Computed values

Formula & Space group & Case & Method & Result \\
\hline
Y3Sn7 & Cmmm & - & OFR2 & density of states within about 0.4 eV of the Fermi energy 0.408 states/eV per atom \\
B2 WMo & Pm-3m & neutral Mo vacancy, 32-atom cell & revTPSS & density of states within about 0.4 eV of the Fermi energy 0.518 states/eV per atom \\
La2Pd4InGe3 & P-4m2 & - & TM & density of states within about 0.4 eV of the Fermi energy 0.592 states/eV per atom \\
V3BC & No. 63 & - & HSE06 & density of states within about 0.4 eV of the Fermi energy 0.263 states/eV per atom \\
Rh2Co5 & R-3m & Ir substituting for Co (site 1 of 3), 20% Ir & PBEsol & density of states within about 0.4 eV of the Fermi energy 1.276 states/eV per atom; near-E_F spin polarization -25.69 %; net spin magnetization integrated over the cell 7.373 μB; max. atomic spin moment m_s 1.811 μB \\
B2 ScAu & - & yttrium substituting for scandium (YSc), substitution level 1/16 & r2SCAN & density of states within about 0.4 eV of the Fermi energy 0.700 states/eV per atom \\
FePtPd3Ni3 & No. 115 & neutral platinum antisite on the palladium site (PtPd) (next to 2 Fe, 6 Ni, 2 Pd and 2 Pt), cell size N_atoms = 32 & PBEsol & density of states within about 0.4 eV of the Fermi energy 1.227 states/eV per atom; near-E_F spin polarization -44.17 %; net spin magnetization integrated over the cell 25.49 μB; max. atomic spin moment m_s 3.149 μB \\
La3Au2Ag3 & P31m & Pd substituting for Au, 1 in 6 & r2SCAN+SOC & density of states within about 0.4 eV of the Fermi energy 0.706 states/eV per atom \\
CuAg3Pb2Te6 & P1 & - & r2SCAN & density of states within about 0.4 eV of the Fermi energy 0.449 states/eV per atom; ΔH_mix relative to Cu2PbTe3 (Imm2) and Ag2PbTe3 (Imm2) -0.273 meV/atom \\
Ti2Nb2C3N & No. 166 & manganese substituting for titanium (MnTi), substitution level 1/8 & PBEsol & density of states within about 0.4 eV of the Fermi energy 0.351 states/eV per atom \\
Ti2IrPtCu2Al2 & P-4m2 & neutral Cu vacancy (site 1 of 2), 32-atom cell & r2SCAN+SOC & density of states within about 0.4 eV of the Fermi energy 0.546 states/eV per atom \\
AlB2-type tantalum diboride & No. 191 & - & LAK & density of states within about 0.4 eV of the Fermi energy 0.333 states/eV per atom \\